{"formula": "Co2CuGe", "sg": "P-3m1", "xc": "r2SCAN", "formation energy [eV/atom]": 0.05}
{"formula": "Ba2Ir", "sg": "I4/mcm", "case": "(100) surface", "xc": "PBE", "surface energy [J/m2]": 0.16}
{"formula": "Cu/Pd(111) slab with an applied strain of −1%", "xc": "Our DFT code (PBE)", "d-band centre [eV]": -1.75, "lowest exchange energy with the second layer [eV]": -0.39, "height of OH above the scaling line [eV]": -0.36, "overpotential of oxygen reduction [V]": 1.69}
{"formula": "OsSiTh", "sg": "Pnma", "xc": "r2SCAN", "formation energy [eV/atom]": -0.71}
{"formula": "InKO2", "sg": "R-3m", "xc": "HSE06", "computed band gap [eV]": 3.73}
{"formula": "Be4Se3Te", "sg": "R3m", "xc": "r²SCAN with spin-orbit coupling", "band gap with spin-orbit coupling in r2SCAN [eV]": 1.95}
{"formula": "Ti4Ga2C3", "sg": "R-3m", "xc": "r2SCAN", "computed band gap [eV]": 0.00}
{"formula": "H in Cu doped with 1000 ppm Ti at T = 425 °C", "xc": "VASP (PBEsol)", "migration barrier [eV]": 0.410, "trap's binding energy [eV]": 0.100, "log10 of the apparent D in m²/s": -9.225, "log10 of the permeability in mol/(m s Pa^½)": -11.78}
{"formula": "LaPtAgSn2", "sg": "P4/nmm", "xc": "PBEsol", "volume [Å³/atom]": 22.9}
{"formula": "Cu2GeMgO4", "sg": "C2/c", "xc": "HSE06", "computed least direct gap [eV]": 2.70}
{"formula": "AlOCl", "sg": "Pmmn", "xc": "HSE06+D3", "magnetic moment [μB/atom]": 0.00}
{"formula": "InAsO4", "sg": "P3121", "xc": "PBEsol", "density [g/cm³]": 4.63}
{"formula": "BaRh2", "sg": "Imma", "xc": "r2SCAN", "volume [Å³/atom]": 22.3}
{"formula": "CsCl-type GaRu", "case": "(110) surface plane", "xc": "PBE", "surface energy [J/m2]": 1.68}
{"formula": "H in Ir doped with 100 ppm Pd at T = 490 °C", "xc": "PBE with harmonic solubility and trapping", "log10 of the apparent Sieverts' constant in mol/(m³ Pa^½)": -6.36}
{"formula": "Si: the Si(001) surface with 1 C, 2 Cl and 1 Si added, structure d1462d", "xc": "Our DFT code (PBEsol)", "energy from the start [eV]": -2.18}
{"formula": "ScAl3C3", "sg": "P63/mmc", "case": "(0001) surface", "xc": "r2SCAN", "remark": "may be polar", "surface energy [J/m2]": 1.95}
{"formula": "0.8 µm (GeSi)(Si) film with a doping density of 2 × 10^15 cm^-3", "xc": "VASP (PBE)", "breakdown voltage [V]": 20.0, "electrons' drift velocity at breakdown [10⁷ cm/s]": 0.891, "field at which holes ionise 10⁴ times per cm [MV/cm]": 0.263}
{"formula": "Pr4H", "sg": "Pm-3m", "xc": "r2SCAN", "volume [Å³/atom]": 28.9}
{"formula": "B2Pt3", "sg": "R-3c", "case": "spin-unpolarized", "xc": "r²SCAN+rVV10", "volume [Å³/atom]": 12.2}
{"formula": "Cu3NbS2Te2", "sg": "Cmm2", "xc": "HSE06", "computed band gap [eV]": 1.66}
{"formula": "O4PPr3Zn", "sg": "P-3m1", "xc": "r2SCAN", "volume [Å³/atom]": 16.9}
{"formula": "Ag2NaS4Ta", "sg": "I-42m", "xc": "r²SCAN+rVV10", "volume [Å³/atom]": 21.3}
{"formula": "Ba incorporated into GaN", "xc": "VASP (PBE+U)", "level above the valence edge [eV]": 1.216, "log10 of the hole capture coefficient [cm³/s]": -9.07, "DLTS peak temperature [K]": 579, "luminescence energy [eV]": 1.60}